DFT results

## diffusion of the pair of substitutional Cl and a vacancy on Ru sites along the Σ7 (321)[-111] symmetric tilt grain boundary in CsCl-type RuAl
r²SCAN results
remark: not checked against measurements
segregation energy referenced to the identical defect in bulk RuAl (negative values favor segregation): -2.34 eV

## neutral In–P bond hydrolysis in In(OH)₂(H₂O)–PH₂ (InP cluster model) in water, hydrolytic cleavage in neat water with 4 additional explicit waters
PBE0-D3(BJ)/SMD//B3LYP-D4 results
remark: this method missed its lab check; includes the metal's uptake of water; the metal may hold too few waters
G(reactant complex) − G(separated reactants) at 25 °C: -11.2 kJ mol⁻¹

## amorphous indium zinc oxide with an atomic In:Zn ratio of 1:2, O atom (bonded to 2 In and 2 Zn at 1.93 to 2.26 Å), pristine, quenched model 5
HSE06 on r2SCAN geometries results
remark: such values missed their lab check; a learned potential made the glass
¹⁷O NMR quadrupolar coupling parameter C_Q: 2.84 MHz

## near-surface F out-diffusion in Mo(111), 5.8 F/nm² adlayer (3/cell), weakest-bound atom, 2.15–4.3 Å deep → subsurface ≤ 2.15 Å deep, most stable site of each range, rest on the surface
rev-vdW-DF2 results
remark: not checked against measurements
zero-point-exclusive overall barrier height: 0.32 eV
zero-point energy (ZPE) contribution to the activation barrier: -0.02 eV
frequency factor at 300 °C: 7.7e+12 s⁻¹

## substitutional Cl on the Co sublattice at the Σ9 (221)[11̄0] symmetric tilt boundary of CaF2-type CoSi₂, 1 solute atom per 1.27 nm²
RPBE results
remark: not checked against measurements
segregation energy at the most stable site, relative to a substitutional site in bulk CoSi₂ (negative = favorable segregation): -0.06 eV

## TiCl4 adsorbed on Al-terminated γ-TiAl(110) precovered with 8.8 Cl per nm², 1.37 nm² cell
rev-vdW-DF2 results
remark: the surface itself rearranges; the layer has a lower arrangement that the search missed; the search may have missed a lower arrangement of the layer; may include a further rebuilding of the surface; the layer is metastable
nearest surface Al distance from adsorbate Cl: 2.53 angstrom
largest Ti-Cl bond length inside the adsorbate: 2.29 angstrom

## ZrSiO4 in I41/amd, Ir on Si's site
r2SCAN with HSE06 band edges results
remark: such peaks were too low in GaN
emission maximum assuming radiative hole capture by a center of charge -1: 3.12 eV

## amorphous In-Ga oxide (In:Ga = 1:5), O atom (bonded to 3 Ga; 3.87 Å from the defect) at an O vacancy holding one H (charge -1; as H on metal; the missing O was bonded to 3 Ga; nearest metals Ga at 2.0 Å, Ga at 2.2 Å, Ga at 2.2 Å, Ga at 3.4 Å and In at 3.5 Å)
LAK on r2SCAN geometries results
remark: such values missed their lab check; a learned potential made the glass; it may ionize in a larger cell; metals trap two of the electrons, and in HSE06 such forms are almost never as stable as charge +1
¹⁷O NMR quadrupolar coupling parameter C_Q: 5.53 MHz

## aqueous conversion of [Cr(C6H6O7)(H2O)4]⁺ (octahedral, quartet, ligand bound by 1 alcohol O and 1 carboxyl O, protonated at carboxyl O ×2) to [Cr(C6H6O7)(H2O)3]⁺ (octahedral, quartet, ligand bound by 1 alcohol OH and 2 carboxyl O, protonated at carboxyl O and coordinated alcohol O), balanced by liquid water; ligand, in any protonation state: citrate
PBE0-D3(BJ)/SMD//B3LYP-D4 with no outer waters results
remark: not checked against measurements
standard Gibbs energy change (ΔG°, 25 °C): -14.0 kJ mol⁻¹

## polar Pca2₁ Hf₀.₅Zr₀.₅O₂ with cation-site fractions of 3.12% Ca and 3.12% W, zero stress, one Hf₁₅Zr₁₅CaWO₆₄ special quasirandom structure (SQS)
GGA-PBEsol results
remark: not checked against measurements
mean optical dielectric constant: 5.37

## initially bare GaAs(110), after adsorbing 3.0 Cl per nm², removal of one surface atom as AsCl3(g), 1.35 nm² cell
rev-vdW-DF2//r2SCAN+rVV10 results
remark: not checked against measurements; a rebuilt layer, which a real surface needn't reach; an upper bound
E_removal (easiest site found, any ligands from the surface): 4.05 eV

## gaseous HfCl2(NH3), name: amminedichlorohafnium
r2SCAN-D4//ωB97X-D3(BJ) results
remark: not checked against measurements; this method's vertical and adiabatic electronic energies are in an impossible order, so at least one is poor
E(neutral) − E(anion) with both at the neutral equilibrium geometry: 0.56 eV

## bare TiN(100), one impact of a neutral 5 eV H atom, incident along the normal, on a line that passes 1.08 Å from N at the top and 1.12 Å from Ti 0.2 Å below the top, slab at 0 K
r2SCAN molecular dynamics results
remark: not checked against measurements; the total energy wasn't well conserved; the error in the total energy is over a tenth of the energy lost; one trajectory, not a mean; leaves out the loss to the electrons, which may be larger
KE of reflected H: 3.47 eV
E_f/Ei of the scattered H: 69.4 %

## ZnSe, nearest-neighbor Al_Zn–Hᵢ pair, charge 0, C3v symmetry, local vibrational mode: the 3rd highest of 3, 2-fold degenerate
r²SCAN results
harmonic frequency ω: 351 1/cm
harmonic vibrational frequency (64-site supercell, single k-point): 353 1/cm

## GaP, nearest-neighbor Cd_Ga–O_P pair, lowest-energy structure taken separately for each charge
HSE results
remark: not checked against measurements
hydrostatic strain-induced shift in formation energy for charge state q = -2 at ΔV/V = -1.5%, with EF at the valence band maximum: -41 meV
hydrostatic strain-induced shift in formation energy for charge state q = -2 at ΔV/V = +1.5%, with EF at the valence band maximum: 30 meV
ΔEf at -2% biaxial strain in the (001) plane, lowest-energy defect orientation, q = -2, EF = E_VBM: -476 meV
ΔEf at +2% biaxial strain in the (001) plane, lowest-energy defect orientation, q = -2, EF = E_VBM: -351 meV
formation energy at -1% strain under [110] uniaxial stress relative to the unstrained crystal, charge state -2, energetically most favourable orientation, Fermi level at the valence band maximum: -192 meV
formation energy at +1% strain under [110] uniaxial stress relative to the unstrained crystal, charge state -2, energetically most favourable orientation, Fermi level at the valence band maximum: -124 meV

## reaction Al(dmap)Cl2* → Al(dmap)Cl* + Cl* on Al-terminated Ni2Al3(10-11), dmap: 1-dimethylamino-2-propoxide
optB88-vdW//rev-vdW-DF2 results
remark: the same calculation in rev-vdW-DF2 missed its lab check
forward activation barrier from the adsorbed reactant: 0.07 eV
apparent activation energy relative to the gas-phase reactant: -2.12 eV

## polar-oriented GaN with Si₃N₄ overlayers, Si atom (bonded to 3 N at 1.75 to 1.83 Å and 1 Si at 2.57 Å; 1.3 Å from the defect's centre; 3.3 Å into the amorphous Si3N4 from the interface at the N face (000-1) of GaN) at an N vacancy (charge +1; 4.0 Å into the amorphous Si3N4 from the interface at the N face (000-1) of GaN) in a stack
r2SCAN ΔSCF on HSE06 geometries results
remark: atoms' shifts narrowly missed their lab check; one small model of the interface; the frozen core made Si's shifts 12% too large in test molecules
change in the same atom's Si 2p binding energy on introducing the defect: 0.50 eV

## Co_Al defect at the Σ9 (221)[11̄0] symmetric tilt GB in CsCl-type NiAl, 4.06 solutes per nm² of boundary
r²SCAN results
remark: a lower structure may exist
shortest Co–Ni interatomic distance: 2.30 angstrom
shortest Co–Al interatomic distance: 2.47 angstrom
q_Bader(Co solute): -0.20 e
solute-induced expansion normal to the boundary (relative to the clean boundary): -0.12 angstrom
μ(Co solute): 1.87 μ_B

## (100) crystal plane of beta-phase ZrF₄, as a surface, ligand transfer F* + SOCl2 → Cl* + SOFCl, which hands Cl to a top Zr atom (originally bonded to 6 F), periodic surface cell, 1.54 nm² in area
r2SCAN+rVV10 results
remark: not checked against measurements
E_ads before reaction (negative = bound): -1.08 eV
ΔE_rxn (separated reactants → separated products): 0.20 eV
reaction energy before product desorption, relative to the separated reactants: -0.25 eV
reaction energy of the product desorption step: 0.45 eV

## Ru in P63/mmc, interstitial S, most stable site, S next to 6 Ru, S taken from H2S with release of H2
r²SCAN results
remark: not checked against measurements; the small cell strains the interstitial, raising its energy
E_sol (no ZPE): 4.19 eV
solution energy E_sol including zero-point energy: 4.14 eV

## oxygen interstitial close to the amorphous Al₂O₃/amorphous SiO₂ interface, d = 5.5 Å from interface 2 into a-Al₂O₃, bonding: 1 O (q = +2), 2 Al (q = -2), EF = VBM of a-Al₂O₃, reference: molecular O₂
HSE results
remark: one site in one model; not converged with the cell's size; an unsure charge correction; not checked against measurements
formation energy (q = +2): -1.70 eV

## clean InAs(110), surface In atom (bonded to 3 As, and to N of the adsorbate; level with the adsorbate-free surface's top heavy atom) beside the adsorbed product of the step SiH3(NiPr2) → SiH3* + NiPr2*, θ = 0.64 nm⁻²
PBEsol ΔSCF on r2SCAN+rVV10 geometries results
remark: its lab check passed, but had no case like this; the product may have lower forms
In 3d5/2 core-level shift with respect to the substrate line: -0.21 eV

## OH-terminated anatase TiO₂(001) (4.7 terminal OH nm⁻²), C atom (bonded to 3 H and C) of intact adsorbed EtOH, θ = 0.78 nm⁻²
PBEsol ΔSCF on r2SCAN+rVV10 geometries results
remark: not checked against measurements; the real surface's full reconstruction is left out
ΔEB(C 1s) vs. CH3CH2OH(g) (C atom bonded to 3 H atoms and to C): -0.34 eV

## amorphous In-Ga-Zn oxide (In:Ga:Zn = 5:1:6), In atom (neighbours O at 2.08, 2.13, 2.17 and 2.27 Å; H at 2.00 Å; nearest metal Zn at 3.01 Å; 2.0 Å from the defect) at an O vacancy holding one H (charge 0; as H on metal; the missing O was bonded to 2 In and 2 Zn; nearest metals In at 1.7 Å, In at 2.1 Å, Zn at 2.5 Å, Zn at 2.7 Å and Zn at 2.9 Å)
LAK on r2SCAN geometries results
remark: not checked against measurements; a learned potential made the glass; it may ionize in a larger cell; the isotropic part lacks core polarization; this form is never the stable one in HSE06
¹¹⁵In isotropic hyperfine coupling constant: 301 MHz
A_min(¹¹⁵In) (hyperfine principal value of smallest magnitude): 272 MHz
principal ¹¹⁵In hyperfine coupling constant of intermediate magnitude: 275 MHz
A_max(¹¹⁵In) (hyperfine principal value of largest magnitude): 356 MHz